First-principles data

AsBrCd$_3$Cl$_2$ (Pm) was studied in HSE06, where its calculated band gap equals 1.72 eV.